First-principles data

According to PBE, TiTa3NbC5 (Imm2, orthorhombic) has a volume per atom of 11.0 Å3/atom.
At the PBE+D3(BJ) level, a sheet of TaMoS4 (Pmmn) (2 layers) shows a mean density of states in a window of roughly ±0.2 eV centred on E_F of 0.442 states/eV per atom.
At the MACE-MPA-0 (machine-learned potential) level, a 2D sheet of Sn3Se5S shows a ΔH_f of -0.35 eV/atom.
At the PET-OMat-S (machine-learned potential) level, Cs2Li2Br3Cl (P4mm) shows a volume per atom of 33.6 Å3/atom.